Computed values

ωB97X-D3(BJ) gives gaseous Co(CO)2(NO)(py) (name: dicarbonyl(nitrosyl)(pyridine)cobalt) a Co-C distance (center to ligand) of 1.839 Å, a shortest Co-N distance (center to ligand) of 1.715 Å, a longest Co-N distance (center to ligand) of 2.088 Å, a C-Co-C angle of 104 degrees, a smallest C-Co-N angle of 100 degrees and a largest C-Co-N angle of 119 degrees.